Compound	Symmetry	Functional	Remark	Enthalpy of mixing ΔH<sub>mix</sub> from the Pmma end members HfSiO<sub>4</sub> and HfSnO<sub>4</sub> [meV/atom]
ordered HfSn<sub>0.5</sub>Si<sub>0.5</sub>O<sub>4</sub>	#25	SevenNet-l3i5 (machine-learned potential)	doubtful: the cell and its end members may not have kept one structure	-0.610